ωB97M-V//r²SCAN+rVV10 with a CCSD(T) cluster correction run on amorphous SiO2 surface bearing 4.1 OH groups per nm², reaction O-H* + SiH2I2 → O-SiH2I* + HI (first ligand exchange), in-plane supercell area 1.45 nm² (remark: r2SCAN+rVV10 missed its lab check on barriers; one patch of a glass that a learned potential made) finished: surface reaction barrier from the adsorbed reactant, E_act = 1.05 eV, relative energy of the transition state (zero = separated reactants) = 0.32 eV, reverse activation energy from the adsorbed products = 1.00 eV, overall barrier height, largest energy difference between any state and a later, higher one, counting desorption = 1.05 eV
HSE06-D3(BJ)//r²SCAN+rVV10 run on Si(100)(2×1)-Cl, one Cl atop each dimer atom, etch step Cl2(g) → Cl (held as an anion, near the surface but with no covalent bond to it) + Cl (on the site's own Si and its neighbour Ge), with the surface's Si-Ge (the named bond) parted (the first reaction of Cl2 near the Si-Ge dimer bond of (*Ge)2(*GeCl)SiCl; Ge in place of three of the site's Si neighbours), 1.18 nm² slab cell (remark: r2SCAN+rVV10 missed its lab check on barriers; another bond may react more easily) finished: forward activation barrier starting from the adsorbed reactant = 0.75 eV, apparent activation barrier relative to the separated reactants = 0.54 eV, reverse activation barrier, E_a,rev = 0.47 eV, highest overall barrier between any state and a later state on the energy profile = 0.75 eV
r²SCAN+rVV10 run on bare (111) face of copper, reaction RuO4 → RuO4* (between the inhibitors) at a full inhibitor layer of butanoic acid (bound by nPrCOOH → C4H7O2* + ½ H2; 6.1 per nm²), less one molecule per cell,, in-plane cell area 1.48 nm² (remark: not checked against measurements; the adsorbed precursor is ionized, so this holds only at about one per cell; the inhibitors move aside, over an unknown barrier; the top may be a constrained point on the way into the layer) finished: E_TS − E_IS, with the adsorbed state as initial state (IS) = 0.17 eV
rev-vdW-DF2//r²SCAN+rVV10 run on GaN (0001) (otherwise H-covered, in-plane strain: +3.0%), reaction NH2* + H* → NH3(g) (recombinative desorption) at two neighbouring top atoms (Ga-NH2 and Ga-H), 0.75 ML H coverage, 1.11 nm² surface cell (remark: r2SCAN+rVV10 missed its lab check on barriers) finished: E_a = 1.11 eV, reverse activation energy from the adsorbed products = 0.58 eV, overall barrier height, largest energy difference between any state and a later, higher one, counting desorption = 2.15 eV